Computed values

Crystal	Symmetry	Case	Theory	Remark	Result
six-coordinated surface site of GaF3(01-12)	-	top Ga atom (originally bonded to 6 F) carrying 3 Br (the surface has 3 F fewer), 2.01 nm² surface cell	r2SCAN+rVV10	a state may be metastable	Bader charge of the Ga atom 1.73 e; total Bader charge of the ligands -1.26 e; outward displacement of the Ga atom 0.62 Å; length of the Ga atom's shortest bond to the surface 1.90 Å; number of the Ga atom's remaining bonds to the surface 2
ordered In0.25Al0.75P	#215	Ga on the In site, atomically ordered alloy	r2SCAN meta-GGA	-	Bader charge of the Ga atom (defect charge 0) 0.92 e
GaN(0001) at θ(Cl) = 0.75 ML with respect to top-layer Ga	-	top Ga atom (originally bonded to 3 N and 2 Cl) carrying 1 I (the surface has 1 Cl fewer), 1.05 nm² surface cell	r2SCAN+rVV10	the polar slab has an unscreened field	Bader charge of the Ga atom 1.56 e; outward displacement of the Ga atom -0.04 Å; length of the Ga atom's shortest bond to the surface 1.94 Å; number of the Ga atom's remaining bonds to the surface 3